Within DFT (r2SCAN), the (310) surface of ZnSc2Se4 (Fd-3m) is found to have a surface energy of 0.64 J/m2.
Within DFT (r2SCAN), the (0001) surface of Pt4AgAu (P3m1) (another cut) is found to have a surface energy of 1.11 J/m2.
Within DFT (r2SCAN), the (110) face of foordite SnNb2O6 is found to have a surface energy of 0.69 J/m2.
The (211) face of PtZn3 (No. 223) was studied in DFT (r2SCAN), where its surface energy equals 1.28 J/m2.
The (10-13) face of Re3Ir (No. 194) was studied in DFT (r2SCAN), where its surface energy equals 3.49 J/m2.
Within DFT (r2SCAN), the (100) face of PbSi9O20 (No. 82) is found to have a surface energy of 1.75 J/m2.
Within DFT (r2SCAN), the (101) face of ScMo3B8 (No. 69) is found to have a surface energy of 1.87 J/m2.
Within DFT (r2SCAN), the (11-1) face of NaSr3SbO6 (No. 5) (remark: perhaps lowered by a distortion) is found to have a surface energy of 0.51 J/m2.
Within DFT (r2SCAN), the (100) face of Co4Si (No. 2) is found to have a surface energy of 2.15 J/m2.
Within DFT (r2SCAN), the (221) face of L12 Ni3Si (nonmagnetic calculation) is found to have a surface energy of 2.41 J/m2.
Within r²SCAN+U, the (10-17) face of NiAl2GeO6 (No. 146) (remark: may be polar) is found to have a surface energy of 1.79 J/m2.
Within DFT (r2SCAN), the (141) face of Sr4SnSe2S3 (No. 44) is found to have a surface energy of 0.48 J/m2.
The (011) surface of GdCu11AlNb3O16 (P1) was studied in DFT (r2SCAN) (remark: may be polar), where its surface energy equals 0.57 J/m2.
The (102) face of CaCdO2 (No. 62) was studied in DFT (r2SCAN), where its surface energy equals 1.02 J/m2.
Within DFT (r2SCAN), the (0001) face of Gd2V2O2Se3 (No. 166) (remark: perhaps lowered by a distortion) is found to have a surface energy of 1.32 J/m2.
The (215) surface of TiV2Tc2 (P4/mmm) was studied in DFT (r2SCAN), where its surface energy equals 3.14 J/m2.
The (111) face of Cu6SnO8 (No. 225) was studied in r²SCAN+U+rVV10 (remark: may be polar), where its surface energy equals 1.14 J/m2.
Within DFT (r2SCAN), the (301) face of IrCu17P9 (No. 119) is found to have a surface energy of 0.82 J/m2.
The (01-12) surface of Ba3Sc4O9 (R-3) was studied in r²SCAN+rVV10, where its surface energy equals 1.12 J/m2.
The (111) face of LaCu2O4 (No. 15) was studied in r²SCAN+U+rVV10, where its surface energy equals 1.32 J/m2.
The (100) face of YGaN2 (No. 33) was studied in DFT (r2SCAN), where its surface energy equals 1.30 J/m2.
Within r²SCAN+U, the (211) face of Cu3Ti2Ta2O12 (No. 201) (remark: may be polar) is found to have a surface energy of 1.50 J/m2.
The (112) surface of Sc2NiGe6 (Cmce) (no spin) was studied in r²SCAN+rVV10, where its surface energy equals 1.37 J/m2.
The (100) face of MnGe2O6 (No. 136) was studied in r²SCAN+U, where its surface energy equals 1.28 J/m2.
The (110) face of CdAl2SiSb4 (No. 121) was studied in r²SCAN+rVV10, where its surface energy equals 0.70 J/m2.
Within r²SCAN+rVV10, the (112) face of PtTlPb (No. 129) is found to have a surface energy of 0.76 J/m2.
The (001) face of K4Ba(CN2)2S (No. 139) was studied in DFT (r2SCAN) (remark: perhaps lowered by a distortion), where its surface energy equals 0.22 J/m2.
Within DFT-PBEsol, the (112) face of ZrGaAl2 (No. 123) is found to have a surface energy of 1.32 J/m2.
The (10-1) surface of Cs8Pb7HgBr24 (P-1) was studied in r²SCAN+rVV10, where its surface energy equals 0.22 J/m2.
Within DFT (r2SCAN), the (41-50) face of K2Hf3Pd9P7 (No. 174) (remark: perhaps lowered by a distortion) is found to have a surface energy of 0.98 J/m2.
The (001) face of Ba4ZnO (No. 129) was studied in DFT (r2SCAN), where its surface energy equals 0.24 J/m2.
The (001) surface of FeGa4 (P4/mmm) was studied in DFT (r2SCAN), where its surface energy equals 0.80 J/m2.